DFT results

* MgCdSTe (R3m), (11-20) face, 4.3 Å film: AM05 valence band maximum below the vacuum level 5.81 eV
* La6Bi3SbTe2 (C2/m), neutral La vacancy (next to 3 Bi and 3 Te), 36-atom cell, from the pure elements: r²SCAN formation energy E_f 2.80 eV
* Nb4Mo3Rh (Pmmm), W substituting for Nb (next to 4 Mo and 4 Rh), 1 in 16: GGA-PBEsol substitution energy E_sub 0.67 eV
* HoTiGe (P4/nmm), (100) face, 4.0 Å film: GGA-PBEsol theoretical band gap Eg 0.00 eV